MgZnGa₂Al₂O₈ [Imm2, #44], V_O⁰ defect (next to 1 Al, 2 Ga and 1 Mg), relative to the pure elements, supercell of 28 atoms / HSE06 / formation energy 5.93 eV
BaSrPd₂P₂(112̄0) surface [P3̄m1, #164], 4.1 Å thick film / HSE06 / density of states within about 0.2 eV of the Fermi level 0.339 states/eV per atom
SnGe₅ [P1, #1], V_Ge⁰ defect (site 9 of 10), 36-atom cell, Ge-rich growth conditions / PET-MAD-S 1.6 (machine-learned potential) / formation energy 1.47 eV
TaFeAs [P6̄2m, #189] / HSE06 (remark: doubtful: the cell isn't fully relaxed) / theoretical band gap 0.00 eV
ordered Hf₀.₅Ti₀.₅Zn [Fm3̄m, #225], V_Zn⁰ defect, relative to the pure elements, supercell of 32 atoms / r2SCAN+SOC / formation energy 1.96 eV
CaGeO3 perovskite [Pnma], Zn substituting for Ca, 12.5% Zn / HSE06 / theoretical widest gap near the Fermi level 3.936 eV / theoretical gap between filled and empty levels 3.936 eV
Mg₃Pt₂Sn₂ [P6₃/mmc, #194], Cu_Mg defect (11-fold site), 1 out of 18 / PBEsol / substitution energy 0.50 eV
BaSr4O5 [C2/m], (010) surface, 5.5 Å film / r2SCAN+D4 / theoretical band gap 1.52 eV
La2BiFeO6 [R3], neutral Bi-on-La antisite (site 2 of 2), 30-atom cell, from the pure elements / r2SCAN / formation energy 5.95 eV
Sn₄C₂AsSe [Amm2, #38] / HSE12 / density of states within about 0.4 eV of the Fermi level 0.215 states/eV per atom
W₂MoCo₃(110) surface [Pmm2, #25], 8.5 Å thick film / AM05 (remark: doubtful: it includes the strain energy of another functional's geometry) / surface energy 3.05 J/m²
SnGe9Si2 [P-4m2], Sb substituting for Sn, 1 in 4 / r2SCAN (remark: doubtful) / substitution energy 0.62 eV